Simulation summary

r²SCAN gives CdI (P-3m1) a maximum eigenvalue of the hole effective-mass tensor of 4.50 m0, a separation ΔE between the top valence band and the next lower band at the hole band edge of 0.97 eV, a smallest vertical gap to the next band up among states near the conduction band edge of 1.96 eV, a minimum energy spacing between the highest and second-highest valence bands near the band edge of 0.90 eV and a r2SCAN-calculated average conduction-band effective mass parallel to the layers of 0.26 m0.